Zr2FePd (P4/mmm)
functional: PBEsol+DMFT
theoretical VBM–CBM gap: 0.00 eV

Mg2C3 (C2/m), biaxially strained by -1.5% in the (100) plane
functional: DFT-LDA
theoretical VBM–CBM gap: 1.95 eV

BaSeI (Immm)
functional: GLLB-SC
theoretical VBM–CBM gap: 3.86 eV

TiNbZn2 (P4/mmm), under uniaxial strain of -1% in the [100] direction
functional: hybrid DFT (HSE06)
theoretical VBM–CBM gap: 0.00 eV

Ga2Al2B2Sb3P3 (C2)
functional: hybrid DFT (HSE06)
theoretical VBM–CBM gap: 1.01 eV

Ag5AuZn4 (C2)
functional: hybrid DFT (HSE06)
theoretical VBM–CBM gap: 0.00 eV

PbGeO4 (P-42_1m), lattice parameters set to SnGeO4 values
functional: hybrid DFT (HSE06)
theoretical VBM–CBM gap: 2.03 eV

tetragonal YNbO4 (I4_1/a), under uniaxial strain of +0.75% in the [001] direction
functional: hybrid DFT (HSE06)
theoretical VBM–CBM gap: 5.47 eV
expt.: unstrained YNbO4 (C2/c): band gap 4.1 eV

Mg4ZnS2SeTe2 (Cm)
functional: mBJ
theoretical VBM–CBM gap: 2.78 eV

Cs4CuBr3 (Cmmm)
functional: DFT (PBEsol)
theoretical VBM–CBM gap: 2.36 eV

K3ClBr2 (P-3m1)
functional: TASK
theoretical VBM–CBM gap: 7.93 eV

AgBSe2 (C2/m)
functional: r2SCAN+SOC
theoretical VBM–CBM gap: 0.00 eV

BaSrSnS4 (Ama2)
functional: DFT (r2SCAN)
theoretical VBM–CBM gap: 3.04 eV

Cs4Ca4SbPAs2 (I4mm)
functional: SOGGA11-X
theoretical VBM–CBM gap: 3.49 eV

TaVGe (Imma)
functional: DFT (PBEsol)
theoretical VBM–CBM gap: 0.00 eV

HfIr2Cu (I4/mmm)
functional: DFT (r2SCAN)
theoretical VBM–CBM gap: 0.00 eV